formula; system; functional; remark; result
bare AlN(10-10); ordered monolayer of the carboxylic acid C13H23F3O2 (R-COOH → RCOO* + H*, R = 12,12,12-trifluorododecyl, H* on a surface anion); r2SCAN+rVV10 on rev-vdW-DF2 geometries; this kind of calculation missed its lab check; grafting density giving the lowest per-molecule energy (of 2.59, 3.24 and 4.32) 3.24 molecules/nm²
bare rutile TiO2(110); ordered monolayer of the carboxylic acid C12H25NO2 (R-COOH → RCOO* + H*, R = 11-aminoundecyl, H* on a surface anion); rev-vdW-DF2; "this kind of calculation missed its lab check; sensitive to the slab's thickness; at one density or more, not every molecule is bonded to the surface; at one density or more, protons moved, so the layer isn't quite the equation's product"; grafting density giving the lowest per-molecule energy (of 2.61, 3.49 and 5.23) 2.61 molecules/nm²
pristine m-WO3(001); ordered monolayer of the thiol C11H25NS (R-SH → RS* + H*, R = 11-aminoundecyl, H* on a surface anion); rev-vdW-DF2; "this kind of calculation missed its lab check; at one density or more, protons moved, so the layer isn't quite the equation's product"; packing density with the lower energy per molecule (1.84 vs. 3.69) 3.69 molecules/nm²
(111) face of bare rhodium; ordered monolayer of C6H6O (R-OH → RO* + ½ H2, R = phenyl); optB88-vdW on rev-vdW-DF2 geometries; "this kind of calculation missed its lab check; at one density or more, a ring has leant over, and binds through its carbons"; grafting density giving the lowest per-molecule energy (of 3.22, 4.02 and 4.6) 4.02 molecules/nm²
(0001) face of bare rhenium; ordered monolayer of the thiol C4H10S (R-SH → RS* + ½ H2, R = butyl); BEEF-vdW on rev-vdW-DF2 geometries; this kind of calculation missed its lab check; grafting density giving the lowest per-molecule energy (of 3.81, 4.36 and 5.08) 3.81 molecules/nm²
unfunctionalized NiAl(110); ordered monolayer of the phosphonic acid C8H19O3P (R-PO(OH)2 → RPO3H* + ½ H2, R = octyl); optB88-vdW on rev-vdW-DF2 geometries; this kind of calculation missed its lab check; packing density with the lower energy per molecule (3.46 vs. 4.33) 4.33 molecules/nm²
clean h-La2O3(0001) surface; ordered monolayer of the thiol C10H5F17S (R-SH → RS* + H*, R = 1H,1H,2H,2H-perfluorodecyl, H* on a surface anion); optB88-vdW on rev-vdW-DF2 geometries; "this kind of calculation missed its lab check; at one density or more, includes a rearrangement of the surface"; grafting density giving the lowest per-molecule energy (of 2.49, 2.99 and 3.74) 3.74 molecules/nm²
bare Al(111); ordered monolayer of the carboxylic acid C13H23F3O2 (R-COOH → RCOO* + ½ H2, R = 12,12,12-trifluorododecyl); rev-vdW-DF2; this kind of calculation missed its lab check; grafting density giving the lowest per-molecule energy (of 3.63, 4.15 and 4.84) 3.63 molecules/nm²
(111) face of bare silver; ordered monolayer of the sulfonic acid C8H18O3S (R-SO3H → RSO3* + ½ H2, R = octyl); BEEF-vdW on rev-vdW-DF2 geometries; this kind of calculation missed its lab check; grafting density giving the lowest per-molecule energy (of 3.47, 3.97 and 4.63) 3.97 molecules/nm²
(100) face of bare copper; ordered monolayer of the carboxylic acid C7HF5O2 (R-COOH → RCOO* + ½ H2, R = pentafluorophenyl); rev-vdW-DF2; this kind of calculation missed its lab check; grafting density giving the lowest per-molecule energy (of 2.63, 3.16 and 3.94) 3.94 molecules/nm²
bare CoSi2(111), ending in a Si-Co-Si trilayer; ordered monolayer of the carboxylic acid C19H38O2 (R-COOH → RCOO* + ½ H2, R = octadecyl); r2SCAN+rVV10 on rev-vdW-DF2 geometries; this kind of calculation missed its lab check; grafting density giving the lowest per-molecule energy (of 3.28, 4.1 and 5.47) 4.10 molecules/nm²
bare tetragonal SrTiO3(001), SrO-ended; ordered monolayer of the phosphonic acid C12H27O3P (R-PO(OH)2 → RPO3H* + H*, R = dodecyl, H* on a surface anion); rev-vdW-DF2; "this kind of calculation missed its lab check; at one density or more, protons moved, so the layer isn't quite the equation's product; at one density or more, includes a rearrangement of the surface"; grafting density giving the lowest per-molecule energy (of 2.2, 3.3 and 4.95) 2.20 molecules/nm²
clean β-Ga2O3(010); ordered monolayer of the carboxylic acid C7H6O2 (R-COOH → RCOO* + H*, R = phenyl, H* on a surface anion); BEEF-vdW on rev-vdW-DF2 geometries; this kind of calculation missed its lab check; grafting density giving the lowest per-molecule energy (of 1.46, 2.91 and 4.37) 1.46 molecules/nm²
unfunctionalized RuAl(110); ordered monolayer of the phosphonic acid C11H25O4P (R-PO(OH)2 → RPO3H* + ½ H2, R = 11-hydroxyundecyl); BEEF-vdW on rev-vdW-DF2 geometries; "this kind of calculation missed its lab check; r2SCAN+rVV10's magnetism here may be an artefact"; packing density with the lower energy per molecule (3.19 vs. 3.99) 3.19 molecules/nm²
unfunctionalized TiN(100); ordered monolayer of the thiol C12H23F3S (R-SH → RS* + ½ H2, R = 12,12,12-trifluorododecyl); rev-vdW-DF2; this kind of calculation missed its lab check; grafting density giving the lowest per-molecule energy (of 3.2, 3.74 and 4.48) 4.48 molecules/nm²
pristine m-HfO2(-111); ordered monolayer of the carboxylic acid C12H25NO2 (R-COOH → RCOO* + H*, R = 11-aminoundecyl, H* on a surface anion); rev-vdW-DF2; this kind of calculation missed its lab check; packing density with the lower energy per molecule (2.29 vs. 4.58) 2.29 molecules/nm²
bare w-ZnO(10-10); ordered monolayer of the carboxylic acid C12H25NO2 (R-COOH → RCOO* + H*, R = 11-aminoundecyl, H* on a surface anion); r2SCAN+rVV10 on rev-vdW-DF2 geometries; this kind of calculation missed its lab check; grafting density giving the lowest per-molecule energy (of 2.98, 3.98 and 4.47) 2.98 molecules/nm²
bare rutile SnO2(110); ordered monolayer of the phosphonic acid C11H26NO3P (R-PO(OH)2 → RPO3H* + H*, R = 11-aminoundecyl, H* on a surface anion); r2SCAN+rVV10 on rev-vdW-DF2 geometries; "this kind of calculation missed its lab check; sensitive to the slab's thickness; at one density or more, not every molecule is bonded to the surface; at one density or more, a proton has passed between the heads, so the equation gives their average form; at one density or more, protons moved, so the layer isn't quite the equation's product"; grafting density giving the lowest per-molecule energy (of 2.33, 3.11 and 4.66) 2.33 molecules/nm²
(0001) face of bare titanium; ordered monolayer of the amine C18H39N (R-NH2 → RNH2*, R = octadecyl); optB88-vdW on rev-vdW-DF2 geometries; "this kind of calculation missed its lab check; r2SCAN+rVV10's magnetism here may be an artefact; at one density or more, without spin, though the layer may be magnetic"; grafting density giving the lowest per-molecule energy (of 3.85, 4.49 and 5.39) 3.85 molecules/nm²
(110) face of bare tantalum; ordered monolayer of the carboxylic acid C12H24O2 (R-COOH → RCOO* + ½ H2, R = undecyl); BEEF-vdW on rev-vdW-DF2 geometries; "this kind of calculation missed its lab check; at one density or more, a carboxylate has bent over, and binds through its carbon too"; grafting density giving the lowest per-molecule energy (of 3.72, 4.35 and 5.21) 3.72 molecules/nm²
(111) face of bare gold; ordered monolayer of the phosphonic acid C7H9O3P (R-PO(OH)2 → RPO3H* + ½ H2, R = benzyl); r2SCAN+rVV10 on rev-vdW-DF2 geometries; "this kind of calculation missed its lab check; without the herringbone reconstruction"; grafting density giving the lowest per-molecule energy (of 3.43, 3.92 and 4.58) 3.43 molecules/nm²
bare Co(0001); ordered monolayer of the sulfonic acid C6H6O3S (R-SO3H → RSO3* + ½ H2, R = phenyl); BEEF-vdW on rev-vdW-DF2 geometries; this kind of calculation missed its lab check; grafting density giving the lowest per-molecule energy (of 3.17, 3.81 and 4.76) 3.81 molecules/nm²
(111) face of bare platinum; ordered monolayer of the carboxylic acid C13H10O2 (R-COOH → RCOO* + ½ H2, R = biphenyl-4-yl); r2SCAN+rVV10 on rev-vdW-DF2 geometries; this kind of calculation missed its lab check; grafting density giving the lowest per-molecule energy (of 3.75, 4.28 and 5) 5.00 molecules/nm²
clean β-Mo2N(001); ordered monolayer of the amine C18H39N (R-NH2 → RNH2*, R = octadecyl); rev-vdW-DF2; "this kind of calculation missed its lab check; r2SCAN+rVV10's magnetism here may be an artefact"; packing density with the lower energy per molecule (3.69 vs. 5.54) 3.69 molecules/nm²